{"formula": "CoPtIr2Ge2Si6", "sg": "Pm", "xc": "vdW-DF", "remark": "doubtful: it includes the strain energy of another functional's geometry", "energy of mixing from CoIrGeSi3 and PtIrGeSi3 in the R3m structure [meV/atom]": 11.55}